{"formula": "NiPd6Ga2", "sg": "No. 69", "xc": "r²SCAN", "modulus of elasticity in shear [GPa]": 54.3, "E [GPa]": 147, "Poisson's ratio": 0.36, "crystallographic density Dx [g/cm³]": 10.9, "bulk modulus B [GPa]": 169, "universal elastic anisotropy (AU)": 1.1}
{"formula": "Sr2Rh9B6", "sg": "No. 191", "xc": "r²SCAN", "modulus of elasticity in shear [GPa]": 97.0, "E [GPa]": 250, "Poisson's ratio": 0.29, "crystallographic density Dx [g/cm³]": 8.23, "bulk modulus B [GPa]": 194, "universal elastic anisotropy (AU)": 0.15}